We ran ωB97M-V/SMD//B3LYP-D4 on the first transition state in the aqueous cleavage of the B-N bond of B(NH2)2-NHB(NH2)2 (a cluster model of boron nitride) by H3PO4 (3 further explicit waters, etchant at 1 mol/L, associative path; at this point: B-O forms and H transfer) and found that its bond order (Wiberg) of the B–N linkage to the departing fragment is 1.05, its intrinsic atomic orbital (IAO) charge on the B center is 0.78 e, its leaving N atom charge (IAO) is -0.83 e and its Wiberg index for the partially formed B-O bond is 0.24.